DFT results

AlN in the NaCl (B1) structure containing 45.8% scandium on the metal sites, stress-free, one quasi-random Al26Sc22N48 cell
functional: LDA
cell parameter a: 4.231 Å

ordered Sc₀.₁₂₅Al₀.₈₇₅N (space group Cm, no. 8), P_Al, an ordered alloy, on the 2a site with 4 N neighbours at a mean 1.91 Å
functional: r²SCAN with HSE06 band edges
remark: a charge may not be stable; the host's gap may be too narrow
(0/-) thermodynamic transition level above the valence band edge: 4.34 eV
(0/-) thermodynamic transition level below the conduction band edge: 1.00 eV
(-/2-) thermodynamic transition level above the valence band edge: 4.54 eV
(-/2-) thermodynamic transition level below the conduction band edge: 0.81 eV

one He atom on free-standing graphene with a divacancy whose 4 rim atoms are replaced by O
functional: transition-state theory on RPBE-D3(0) on r²SCAN+rVV10 geometries
remark: not checked against measurements; rough, by a factor of ten or more; no tunnelling
log₁₀ of the per-pore translocation rate in s⁻¹ from gas at 25 °C and 1 bar: -20.2
log₁₀ of the per-pore translocation rate in s⁻¹ from gas at 400 °C and 1 bar: -5.3

the reaction CHCCHCHCC* → CCHCHCC* + CH* on Ru(10-11)
functional: RPBE//rev-vdW-DF2
ETS − EIS, with the adsorbed reactant as initial state: 0.90 eV

ZrO₂ in the tetragonal P42/nmc structure with Sc replacing 3.12% of the cations and Cl replacing 1.56% of the anions, stress-free, one quasi-random Zr31ScO63Cl cell
functional: r2SCAN
remark: not checked against measurements; the tetragonal cell is distorted, and is tetragonal only on average; the atoms moved further after the cell was relaxed, which leaves some stress
calculated electronic band gap (counting any defect levels): 4.52 eV

Hf(MeCp)2Me(OMe) adsorbed on TiN(111), with a full layer of O in the places of the next N, coverage 0.68 per nm², intact
functional: r²SCAN+rVV10
remark: an idealized termination; a bond of the surface opens
shortest bond from adsorbate O to surface Ti: 1.93 Å
largest change in d(Hf–O) from the free to the adsorbed molecule: 0.215 Å
largest change in d(Hf–C) from the free to the adsorbed molecule: -0.082 Å
largest change in d(C–O) from the free to the adsorbed molecule: 0.065 Å

α-Al₂O₃, Feᵢ
functional: DD-RSH-CAM
remark: a lower state may be missing; less sure for a partly filled d or f shell; the host's gap may be too wide; this method missed its lab check
(-/2-) thermodynamic transition level above the valence band edge: 9.05 eV
(-/2-) thermodynamic transition level below the conduction band edge: 0.93 eV

interstitial oxygen in amorphous indium gallium oxide (In:Ga = 3:1), at a site where it rests at charge 0 as a peroxide ion, with O bonded to In at 2.12 Å, In at 2.13 Å, In at 2.63 Å, and O bonded to In at 2.16 Å, In at 2.41 Å, In at 2.54 Å, Fermi level at the conduction band minimum, against ½O2
functional: r2SCAN
remark: a learned potential made the glass; not checked against measurements, and a related check on crystals missed; a single hole may be bound too weakly; one site in one model
defect formation energy, q = -1: 0.67 eV

W substituting for Si at the coincidence interface of tetragonal WSi2(110) with Ti-terminated TiN(111), one antisite atom per 0.71 nm², matched at 4:9 surface cells, rotated by 0.2°, TiN strained by 1.2% and 0.4%
functional: PBEsol
remark: the same calculation in r2SCAN missed its lab check; an idealized interface, with no sites tried inside the TiN; the conductor would break within itself first
ΔW_sep per antisite (Rice–Wang), antisite on the WSi₂ fracture surface, negative if embrittling: -0.83 eV

InGaZnO₄ (amorphous, low density, 5.53 g/cm³), O atom (neighbours Ga at 1.93 Å (which has 4 O), Zn at 2.01 Å (4 O), Zn at 2.08 Å (4 O), In at 2.18 Å (5 O); 2.56 Å from the defect) at an O vacancy holding two H (charge 0; as two H on metals; the missing O was bonded to 3 In and 1 Ga; nearest metals Ga at 1.9 Å, In at 2.3 Å, In at 2.4 Å, In at 2.8 Å and In at 3.6 Å)
functional: r²SCAN ΔSCF
remark: not checked against measurements; a learned potential made the glass; includes a lasting rearrangement of the glass
O 1s chemical shift in binding energy, referenced to the average of all O sites in the defect-free film: -0.33 eV

first transition state in the aqueous oxidation of the Si-H bond of Si(SiH3)2F-H (a cluster model of silicon) by H2O2, 3 further explicit waters, etchant at 1 mol/L, multistep oxidation; at this point: Si-O forms and H transfer
functional: B3LYP-D4/C-PCM
silicon–hydrogen separation along the bond to the leaving group: 1.484 Å
magnitude of the imaginary vibrational frequency: 396 1/cm
forming Si–O bond distance: 1.992 Å
angle between the incoming and leaving groups at the reaction center: 85 deg

atomic S on the Al-terminated θ-CuAl2(001) surface, 1.4 S atoms/nm², most stable site
functional: RPBE on rescaled rev-vdW-DF2 geometries
remark: the same calculation in rev-vdW-DF2 missed its lab check on pure metals
ΔE_ads for H₂S(g) + * → S* + H₂(g) (negative if exothermic): -1.88 eV

MoO₂Cl₂ + H₂O₂ → MoO₂(OOH)Cl + HCl TS (protolysis, gas phase), singlet path
functional: ωB97X-D3(BJ)
forming H–Cl bond length: 1.48 Å
Mayer bond order (MBO) of the H–Cl bond being formed: 0.58

the reaction C2H2* → CHC* + H* on Si-terminated Mo3Si(110)
functional: r²SCAN+rVV10//rev-vdW-DF2
remark: the same calculation in rev-vdW-DF2 missed its lab check
ETS − EIS, with the adsorbed reactant as initial state: 0.88 eV
transition-state energy referenced to the vapour-phase reactant: -1.54 eV

gallium zinc oxide (amorphous, 5 Ga per 1 Zn), O atom (bonded to 3 Ga; 2.34 Å from the defect) at interstitial H (charge -1; as a hydroxyl; nearest metals Ga at 2.3 Å, Ga at 2.4 Å, Ga at 2.4 Å, Ga at 2.9 Å and Ga at 3.0 Å)
functional: r2SCAN
remark: such values missed their lab check; a learned potential made the glass; metals trap two of the electrons, and in HSE06 such forms are almost never as stable as charge +1
oxygen-17 quadrupolar coupling C_Q: 5.64 MHz
EFG asymmetry parameter η: 0.47

Cu (space group Fm-3m), Cu migration by the vacancy mechanism, path: a nearest-neighbour hop
functional: PBEsol
remark: this method missed its lab check
migration barrier at a hydrostatic volumetric strain of -1.5%: 0.832 eV
migration barrier at a hydrostatic volumetric strain of +1.5%: 0.782 eV
activation energy for migration in the most favorable orientation, (111) biaxial strain of -2%: 0.842 eV
activation energy for migration in the most favorable orientation, (111) biaxial strain of +2%: 0.744 eV
migration energy at -1% strain under uniaxial stress along [100], most favorable orientation: 0.779 eV
migration energy at +1% strain under uniaxial stress along [100], most favorable orientation: 0.747 eV

4H-SiC (space group P63mc), N on C's site next to O on C's site, 4H polytype, charge 0, spin 1/2, on the hexagonal site of C and the quasi-cubic site of C, about Cs symmetry, nucleus: Si with 4 C at 1.87 to 1.90 Å, 3.1 Å from the atom with the most spin, mean of 2 alike
functional: DD-PBE0 on HSE06 geometries
remark: this charge is never the stable one; the isotropic part lacks core polarization
²⁹Si isotropic hyperfine coupling constant: -39.7 MHz
A_dip(²⁹Si) (A∥ = A_iso + 2A_dip): -0.68 MHz

α-cristobalite SiO2(101) with 4.9 single silanols per nm², reaction O-AlMe(OiPr)* + O3 → O-Al(OiPr)(CH2-OOOH)* (oxidant's insertion; following O-H* + AlMe2(OiPr) → O-AlMe(OiPr)* + CH4; the grafted Al is bonded to one O and one OH of the surface), 1.63 nm² cell
functional: r²SCAN+rVV10
zero-point vibrational energy (ZPVE) correction to the barrier height, measured from the adsorbed state: -0.03 eV
ZPE contribution to the saddle-point energy relative to the separated reactants: 0.00 eV
change in zero-point energy on adsorption, before reaction: 0.03 eV
ΔZPE of reaction (separated reactants → product): 0.15 eV

a-HfO₂ with a surface OH coverage of 6.7 per nm², reaction O-H* + HfI4 → O-HfI3* + HI at a full inhibitor layer of (dimethylamino)trimethylsilane (bound by SiMe3(NMe2) + H* → SiC3H9* + C2H7N; 2.5 per nm²), less one molecule per cell,, 1.19 nm² cell, gas at 10 Pa
functional: transition-state theory on HSE06-D3(BJ)//r²SCAN+rVV10
remark: not checked against measurements; a higher saddle may lie on the way; a lower path may exist; from a constrained structure, not a true saddle; one patch of a glass that a learned potential made; the rate leaves out the wait in a deeper state, so may be far too fast; the top may be a constrained point on the way into the layer; with estimated vibrations
Arrhenius activation energy for reaction from the adsorbed state (250 °C): 0.94 eV
log10 of the rate constant from the adsorbed state in s⁻¹ at 250 °C: 4.4
log10 kr (reverse reaction, kr in s⁻¹) at 250 °C: -3.0
log10 of the fraction of impinging molecules that react at 250 °C: 0.0

interstitial Al atom in organosilicate glass (SiCOH) with 25% CH₂ bridges, mean over cells' lowest sites
functional: r2SCAN
remark: not checked against measurements; the glass is a bond-switching model
(3+/+) thermodynamic transition level above the valence band edge: 0.23 eV
(+/0) thermodynamic transition level above the valence band edge: 3.87 eV

gaseous SnH2(vinyl), name: dihydrido(vinyl)tin
functional: ωB97M-V//ωB97X-D3(BJ)
cation energy change on optimisation from the neutral molecule's geometry: -0.81 eV
ΔE_relax (anion, neutral geometry → anion geometry): -0.59 eV

gas-phase reaction SiH(NMe2)3 + HF → SiHF(NMe2)2 + HNMe2
functional: ωB97M-V//PBE0-D3(BJ)
remark: not checked against measurements; the barrier from the reactants' complex may be much higher
ΔH‡ (298 K), one step, relative to separated reactants: 2.8 kJ mol⁻¹
one-step Gibbs free energy barrier at 298 K and 1 bar relative to the separated reactants: 47 kJ mol⁻¹
one-step Gibbs free energy barrier at 500 K and 1 bar relative to the separated reactants: 78 kJ mol⁻¹
one-step Gibbs free energy barrier at 700 K and 1 bar relative to the separated reactants: 110 kJ mol⁻¹

fragmentation of surface-bound Rh(cyclo[C(CHCH₃)CHCHCHCH])(chd) into Rh(chd) and cyclo[C(CHCH₃)CHCHCHCH] adsorbates on rhodium (211), chd: 1,3-cyclohexadiene
functional: r²SCAN+rVV10//rev-vdW-DF2
remark: the same calculation in rev-vdW-DF2 missed its lab check; the slab's lower magnetic state isn't used
ETS − EIS, with the adsorbed reactant as initial state: 0.31 eV

clean Si(001)-(2×1) surface, εxx = εyy = +3.0%, reaction Si2H6(g) → SiH3* + SiH3* (dissociative adsorption; the two halves go to facing atoms of two dimer rows) at whichever two nearby dimer atoms give the lowest path (bare Si and bare Si), 2.51 nm² cell
functional: r²SCAN+rVV10
remark: a bare dimer is flat rather than buckled in some state; on this stretched face a flat dimer may be lower
smaller of the two new Si–Si bond distances in the product structure: 2.34 Å
newly formed Si–Si bond length in the product (longer of two): 2.34 Å